{"compound": "CoRuSi4", "space_group": "R-3m, No. 166", "system": "4 GPa", "method": "DFT-PBEsol", "change in volume [%]": -1.994}
{"compound": "AuAg3In2", "space_group": "P-6m2", "system": "at 2 GPa", "method": "DFT-PBEsol", "change in volume [%]": -1.827}
{"compound": "BiTaS2Se2", "space_group": "P3m1", "system": "at 4.5 GPa", "method": "PBE+D3(BJ)", "change in volume [%]": -8.575}
{"compound": "I7SeTa3", "space_group": "P63mc, No. 186", "system": "8 GPa", "method": "PBE+D3(BJ)", "change in volume [%]": -14.30}
{"compound": "Cd3Cu3P4", "space_group": "P-42m, No. 111", "system": "6 GPa", "method": "DFT-PBE", "change in volume [%]": -6.906}
{"compound": "TiCrAlC", "space_group": "P3m1", "system": "at 4 GPa", "method": "DFT-PBEsol", "change in volume [%]": -2.202}
{"compound": "CdO2Sn", "space_group": "P4/nmm, No. 129", "system": "1.5 GPa", "method": "DFT (r2SCAN)", "change in volume [%]": -2.701}
{"compound": "Ta2NbWRu4", "space_group": "P4mm", "system": "at 4 GPa", "method": "DFT (r2SCAN)", "change in volume [%]": -1.498}
{"compound": "Ba2LaO6Ru", "space_group": "R-3, No. 148", "system": "5 GPa", "method": "DFT-PBE", "change in volume [%]": -3.733}
{"compound": "orthorhombic O5V2", "space_group": "Pmmn, No. 59", "system": "2 GPa", "method": "PBE+D3(BJ)", "change in volume [%]": -3.738}
{"compound": "S2Se2TaW", "space_group": "P3m1, No. 156", "system": "4 GPa", "method": "PBE+D3(BJ)", "change in volume [%]": -5.891}
{"compound": "Ba2O6TiZr", "space_group": "P4/mmm, No. 123", "system": "16 GPa", "method": "DFT-PBE", "change in volume [%]": -8.147}
{"compound": "HfMo3N6W2", "space_group": "P-3m1, No. 164", "system": "4 GPa", "method": "DFT-PBEsol", "change in volume [%]": -1.074}
{"compound": "BInN2", "space_group": "R32, No. 155", "system": "8 GPa", "method": "rev-vdW-DF2", "change in volume [%]": -10.73}
{"compound": "O2Zr", "space_group": "P42/nmc, No. 137", "system": "6 GPa", "method": "DFT-PBEsol", "change in volume [%]": -2.926}
{"compound": "ReS4Sn", "space_group": "P3m1, No. 156", "system": "0.5 GPa", "method": "rev-vdW-DF2", "change in volume [%]": -1.387}